Computed values

[r2SCAN+U] YNiNbO5 (Pbam): E_f = -2.83 eV atom⁻¹